First-principles data

dehydrated dioptase (copper metasilicate), neutral V_Si defect, μ_Si at the Si-rich limit | r2SCAN meta-GGA (remark: ends as another defect, in which one Cu atom has moved into the empty site) | change of net moment: 2 μB
Cu2HgSiSe4 (Pmn21), neutral Si vacancy, Si-rich | r2SCAN meta-GGA (remark: ends as Cu on Si's site beside a vacancy of Cu) | change of net moment: 0.0 μB
TaPt2 (Cmcm), neutral V_Ta defect, μ_Ta at the Ta-rich limit | r2SCAN meta-GGA (remark: ends as Pt on Ta's site beside a vacancy of Pt) | change of net moment: 0.0 μB
Zr6CuBi2 (P-62m), neutral V_Bi defect, μ_Bi at the Bi-rich limit | r2SCAN meta-GGA (remark: ends as Cu on Bi's site, 4.9 Å from a vacancy of Cu) | change of net moment: 0.0 μB
V2WO8 (Cm), neutral v_W defect, μ_W at the W-rich limit | r2SCAN meta-GGA (remark: ends as another defect, in which one V atom has moved into the empty site) | change of net moment: 0.0 μB
YMg2Ni9 (R-3m), neutral V_Mg defect, μ_Mg at the Mg-rich limit | r2SCAN meta-GGA (remark: ends as Ni on Mg's site, 4.4 Å from a vacancy of Ni) | change of net moment: 1.3 μB
Zr5CuSn3 (P6_3/mcm), neutral V_Sn defect, μ_Sn at the Sn-rich limit | r2SCAN meta-GGA (remark: ends as Cu on Sn's site beside a vacancy of Cu) | change of net moment: 0.0 μB
Fe13Ga3 (Amm2), neutral V_Ga defect, Ga-rich growth, Wyckoff site 2b at x = 0.5, y = 0, z = 0.53 | r2SCAN meta-GGA (remark: ends as Fe on Ga's site beside a vacancy of Fe) | change of net moment: 0.4 μB
stannite Cu2CdSnTe4, neutral V_Sn defect, μ_Sn at the Sn-rich limit | r2SCAN+rVV10 (remark: ends as Cu on Sn's site, 4.4 Å from a vacancy of Cu) | change of net moment: 0.0 μB
Fe5SiB2 (I4/mcm), neutral V_Si defect, μ_Si at the Si-rich limit | r2SCAN meta-GGA (remark: ends as B on Si's site beside a vacancy of B) | change of net moment: 1.5 μB
HfZrMnIr (F-43m), neutral V_Ir defect, μ_Ir at the Ir-rich limit | r2SCAN meta-GGA (remark: ends as Mn on Ir's site beside a vacancy of Mn) | change of net moment: 0.0 μB
SrPdSi3 (I4mm), neutral Pd vacancy, Pd-rich | r2SCAN meta-GGA (remark: ends as Si on Pd's site beside a vacancy of Si) | change of net moment: 0.0 μB
Heusler Rh2MnGe, neutral V_Ge defect, μ_Ge at the Ge-rich limit | r2SCAN meta-GGA (remark: ends as Mn on Ge's site beside a vacancy of Mn) | change of net moment: -3.6 μB